Computed values

PET-OMat-S (machine-learned potential) run on In2 S1 Se1, two-dimensional (2D) nanosheet, under an in-plane biaxial strain of +1.2% finished: energy relative to the unstrained cell = 2.049 meV/atom, mean in-plane stress, positive in tension = 0.771 N/m
PET-OMAD-S (machine-learned potential) run on B2 N6 Sc3 Y1 [Cm], (100)-plane biaxial strain: -3% finished: energy relative to the unstrained cell = 16.04 meV/atom, mean in-plane stress, positive in tension = -6.122 GPa
CHGNet 0.3.0 (machine-learned potential) run on As2 Ni1 V1 [Pmn21], +1.6% axial strain along [100] at fixed cross-section (remark: doubtful: it relaxed to a cell whose proportions differ from the given one's by over 8%) finished: energy relative to the unstrained cell = 0.619 meV/atom, uniaxial stress, positive in tension = 0.941 GPa
SevenNet-l3i5 (machine-learned potential) run on ZrMoN2 [R-3m], +5.4% shear strain between [11-20] and [0001] finished: energy relative to the unstrained cell = 9.469 meV/atom, shear stress = 4.935 GPa
PET-OMat-S (machine-learned potential) run on yttrium chromate(V) (YCrO4) [I41/a], +2% equibiaxial strain in (001), other strain components zero finished: energy relative to the unstrained cell = 10.04 meV/atom, mean in-plane stress, positive in tension = 6.304 GPa
rigid-ion Morse (force field) run on Ge1 Mg2 O6 Si1 [R3], (0001)-plane biaxial strain: -1% finished: energy relative to the unstrained cell = 3.010 meV/atom, mean in-plane stress, positive in tension = -5.119 GPa
PET-OMAD-S (machine-learned potential) run on Hg1 Mg1 O4 Zn2 [P3m1], +4.5% shear deformation between [0001] and [1-100] finished: energy relative to the unstrained cell = 1.629 meV/atom, shear stress = 0.850 GPa
PBEsol run on Li1 Mg2 [P63/mmc], [0001] axis strained uniaxially by +1% finished: energy relative to the unstrained cell = 0.491 meV/atom, uniaxial stress, positive in tension = 0.743 GPa
CHGNet 0.3.0 (machine-learned potential) run on Zn4InScO7 [P63/mmc], +2% biaxial strain in the (0001) plane finished: energy relative to the unstrained cell = 7.604 meV/atom, mean in-plane stress, positive in tension = 4.556 GPa
Stillinger-Weber (force field) run on wurtzite gallium nitride, (11-20)-plane biaxial strain: +1.2% finished: energy relative to the unstrained cell = 3.963 meV/atom, mean in-plane stress, positive in tension = 4.591 GPa
MACE-MPA-0 (machine-learned potential) run on InS [Pnnm], +2.4% biaxial strain in the (100) plane (remark: doubtful: it relaxed to a cell whose proportions differ from the given one's by over 8%) finished: energy relative to the unstrained cell = 5.835 meV/atom, mean in-plane stress, positive in tension = 1.651 GPa
rigid-ion Morse (force field) run on titanium orthosilicate (TiSiO4) [I41md], (100)-plane biaxial strain: -0.75% finished: energy relative to the unstrained cell = 1.912 meV/atom, mean in-plane stress, positive in tension = -4.399 GPa